Simulation summary

Compound & Symmetry & Theory & Result \\
\hline
As2ClGa2H2I & P3m1, No. 156 & HSEsol & net magnetic moment μ 0.00 μ_B/atom \\
Bi5Li3NiSr & C2/m, No. 12 & r²SCAN+rVV10 & ρ 8.02 g/cm^3; formation energy with respect to competing phases 53 meV per atom; energy of cohesion 2.86 eV atom⁻¹; N(EF) 0.46 per eV per atom \\